amorphous ZnSnO3, reaction Sn-O + H2O → Sn-OH + H-O of one molecule with one Sn-O bond, at one 2.29 Å bond picked for a low product, with the attacked Sn bonded to 6 O, and the leaving O to 2 Zn and 2 Sn at angles of 97°, 102° and 133° to the bond by r2SCAN on r2SCAN+rVV10 geometries (remark: barely checked against measurements; a learned potential made the glass; other bonds change too; probably about 0.2 eV too low, to judge by coupled cluster on molecules; the search is unsure in glasses with a metal; the attacked bond doesn't fully break) → transition state energy ETS (referenced to the free gas and pristine glass) 1.32 eV, energy barrier relative to the most stable pre-reaction complex at the bond 1.60 eV